- Cd3 Mg3 S5 Se1 in P3m1: PET-OMAD-S (machine-learned potential) (remark: without LO-TO splitting) highest zone-center phonon 367 cm⁻¹
- As4 Ca2 Ge1 Sn1 in I-4: r²SCAN density 4.288 g/cm³, mean distance to the nearest neighbour 2.571 Å, lattice constant a 6.962 Å, lattice constant c 9.128 Å, mean distance from the Ca site to its 4 nearest neighbours 2.956 Å
- In3 Pd2 in P-3m1, +1.2% uniaxial strain along [0001]: HSE06 lowest optical phonon at the zone centre (negative if imaginary) 88.40 cm⁻¹
- MoSe2 in R-3m: LDA density of states within about 0.2 eV of the Fermi level 0.355 states/eV per atom, mean Fermi velocity 3.525 10⁵ m/s